According to r2SCAN, rhombohedral Tb12P3Se10 in R-3m has a contrast of the reflectance between polarisations at 555 nm of 4 points.
At the r2SCAN level, tetragonal Li5Ti8O16 in P-42m (wavelength: 555, thickness: 200) shows a contrast of the reflectance between polarisations at 555 nm of 32 points.
According to r2SCAN, Ca6Ta7N14 in R-3 has a contrast of the reflectance between polarisations at 555 nm of 9 points.
According to r2SCAN, trigonal Rb12BaSn5I12 in P3m1 (wavelength: 555, thickness: 200) has a contrast of the reflectance between polarisations at 555 nm of 2 points.